Computed values

1. Ge3Si3N8 (space group R-3m), +1.5% biaxial strain in the (0001) plane, other dimensions held: DFT (PBE) calculated direct band gap 1.612 eV
2. trigonal Ga<sub>2</sub>NP (space group #156): B3LYP (remark: doubtful: the k-mesh, or the interpolation on it, may be too coarse) calculated direct band gap 0.478 eV
3. monoclinic Fe<sub>3</sub>Co<sub>3</sub>Pd<sub>2</sub>Ni<sub>4</sub> (space group #8), uniaxially strained by +2.4% along [100]: EAM (force field) E<sub>strained</sub> − E<sub>unstrained</sub> 2.856 meV/atom, uniaxial normal stress (compression negative) 3.305 GPa
4. monoclinic MnBi<sub>2</sub>Se<sub>4</sub> (space group #12), (001) biaxial strain, ε = -0.5%: PET-OMat-S (machine-learned potential) atomic volume 27.5 Å³/atom
5. monoclinic NbSnS<sub>2</sub>Se<sub>2</sub> (space group #8): r2SCAN+D3(BJ) density of electronic states g(E) within roughly 0.2 eV on either side of the Fermi level 0.412 states/eV per atom
6. tetragonal ScAu<sub>2</sub> (space group #139): DFT (PBE) crystal density 13.01 g/cm3, mean nearest-neighbour (NN) spacing 2.884 Å, lattice constant a 3.564 Å, c 8.819 Å, average nearest-neighbor distance at the 10-coordinate Au site 2.925 Å; vs experiment: a = 3.508, c = 8.725 Å (MoSi2 type)
7. rhombohedral TiWVC<sub>2</sub> (space group #160), +3.6% biaxial strain in (0001), no Poisson relaxation: DFT (PBEsol) density of electronic states g(E) within roughly 0.2 eV on either side of the Fermi level 0.433 states/eV per atom, E<sub>strained</sub> − E<sub>unstrained</sub> 48.01 meV/atom, average in-plane stress (tensile positive) 18.13 GPa
8. β-quartz silicon(IV) oxide: DFT (PBE) static dielectric constant 4.5; vs experiment: SiO2 (amorphous, fused silica): static permittivity = 3.78
9. tetragonal MnCoPtNi<sub>9</sub> (space group #99): MACE-MPA-0 (machine-learned potential) minimum optical phonon frequency ω<sub>min</sub> at the Γ point (imaginary modes negative) 90.26 1/cm
10. In3Ga2Sb5 (space group R3m): MACE-MPA-0 (machine-learned potential) bulk modulus K 44 GPa
11. tetragonal PbTiO<sub>2</sub>S (space group #123), at 2.5 GPa: DFT (PBE) calculated energy band gap 0.20 eV
12. LiBiCl<sub>4</sub>, sheet: HSE06@PBE IP 8.21 eV
13. tetragonal aluminum orthotantalate (space group #115): DFT (PBEsol) calculated energy band gap 2.94 eV
14. CdSeMoO6 (space group P-421m): rev-vdW-DF2 crystal density 5.220 g/cm3, mean nearest-neighbour (NN) spacing 1.819 Å, lattice constant a 5.219 Å, c 8.956 Å, average nearest-neighbor distance at the 4-coordinate Se site 1.920 Å
15. tetragonal Ba<sub>2</sub>TiSnO<sub>6</sub> (space group #123), uniaxially strained by -1.2% along [001]: DFT (PBE) atomic volume 13.7 Å³/atom
16. rock salt scandium monophosphide (space group #225): PET-OMAD-S (machine-learned potential) bulk modulus K 99 GPa